First-principles data

With r²SCAN, we obtain for a (11-20)-oriented VLiSe<sub>2</sub> surface (R3m) (13.4 Å thick film) an ionization energy of 4.75 eV.
With HSE06, we obtain for a (001)-oriented CoPSe surface (Pbca) (5.5 Å thick film) an ionization energy of 5.31 eV.
Calculations on the (110) surface of Cd2ZnSe3 (Cmc21) (4.1 Å film) with r²SCAN yield an ionization energy of 6.19 eV.
With HSE06, we obtain for the (11-20) surface of LaNiSb (P63/mmc) (4.4 Å film) (remark: doubtful: this k-mesh is coarse for a metal) an ionization energy of 4.14 eV.
With MS0, we obtain for a (100)-oriented SnPtS surface (Pca2<sub>1</sub>) (9.2 Å thick film) (remark: doubtful: the k-points may have missed a band edge, or a crossing of bands) an ionization energy of 4.71 eV.
Calculations on a (010)-oriented VZnO<sub>3</sub> surface (Cmcm) (5.1 Å thick film) with HSE06 yield an ionization energy of 7.05 eV.
With HSE06, we obtain for a freestanding sheet of Sn<sub>2</sub>HfS<sub>3</sub>Se<sub>3</sub> (remark: doubtful) an ionization energy of 6.55 eV.
With mTASK, we obtain for a freestanding sheet of Sb<sub>6</sub>Se<sub>2</sub>Te<sub>7</sub> (Cm) (2 layers thick) (remark: doubtful) an ionization energy of 4.46 eV.
With LAK, we obtain for a (001)-oriented rutile HfO<sub>2</sub> surface (4.8 Å thick film) an ionization energy of 5.09 eV.
With PBEsol, we obtain for a (100)-oriented La<sub>2</sub>SrS<sub>2</sub>F<sub>4</sub> surface (I4/mmm) (8.0 Å thick film) an ionization energy of 4.93 eV.
With PBEsol, we obtain for a (010)-oriented In<sub>2</sub>HgCu<sub>2</sub>S<sub>5</sub> surface (Cm) (7.9 Å thick film) an ionization energy of 5.12 eV.
Calculations on a (101)-oriented Ni<sub>2</sub>La<sub>2</sub>O<sub>5</sub> surface (P4<sub>2</sub>/m) (8.3 Å thick film) with r²SCAN (remark: doubtful: the cell isn't fully relaxed) yield an ionization energy of 4.19 eV.